Crystal; Symmetry; Theory; Remark; ω_max(Γ) [cm^-1]
TlI3; R-3m; r2SCAN+rVV10; without LO-TO splitting; 125
α-GaPO4; P3121; r2SCAN; without LO-TO splitting; 1188
InNiTiLi; F-43m; r2SCAN; without LO-TO splitting; 441
ReBiCs2O6; C2/c; r2SCAN; without LO-TO splitting; 993